With r2SCAN+rVV10, we obtain for one H2O molecule in amorphous Si4O5N2 (at one cell's lowest site, centred 2.82 Å from the nearest atom of the undisturbed glass, closest contact H to O 2.04 Å, at rest) (remark: a learned potential made the glass; for the intact gas, which may also react with the glass) a harmonic wavenumber of the guest with the glass held still (highest mode) of 3770 cm-1, a harmonic wavenumber of the guest with the glass held still (2nd highest mode) of 3690 cm-1, a harmonic wavenumber of the guest with the glass held still (3rd highest mode) of 1640 cm-1, a harmonic wavenumber of the guest with the glass held still (4th highest mode) of 510 cm-1, a harmonic wavenumber of the guest with the glass held still (5th highest mode) of 430 cm-1 and a harmonic wavenumber of the guest with the glass held still (6th highest mode) of 310 cm-1.

Calculations on one H2 molecule in low-density non-crystalline SiO2 (transition-state structure in the ring of 10 Si and 10 O forming one cell's limiting constriction, whose centre lies 2.84 Å from the nearest atom of the undistorted network, shortest contact 2.56 Å from guest H to host O) with r2SCAN+rVV10 (remark: the glass is a bond-switching model; the top is approximate, as no saddle converged) yield a harmonic wavenumber of the guest with the glass held still (highest mode) of 4390 cm-1, a harmonic wavenumber of the guest with the glass held still (2nd highest mode) of 310 cm-1, a harmonic wavenumber of the guest with the glass held still (3rd highest mode) of 180 cm-1 and a harmonic wavenumber of the guest with the glass held still (4th highest mode) of 150 cm-1.